{"compound": "LiYI4", "space_group": "P2/m", "system": "anion: I", "method": "r2SCAN+D4", "hydrolysis energy (forming HI) [eV per H₂O]": -0.19}
{"compound": "Ge4TeS3", "space_group": "P-1", "method": "the single-layer tool (HSE06, on r2SCAN+D4's structure)", "isolated monolayer bandgap (HSE06) [eV]": 2.02}
{"compound": "ZrSnO3", "space_group": "R-3", "system": "interstitial Cd", "method": "the study of a defect (r2SCAN+rVV10, against HSE06's band edges)", "defect formation energy at mid-gap under the most favorable growth conditions [eV]": 0.95, "ΔEf of the interstitial (EF at mid-gap, μ of the pure element) [eV]": 0.95}
{"compound": "LuScSiO5", "space_group": "C2/c", "method": "HSE06", "theoretical minimum direct energy gap [eV]": 6.63}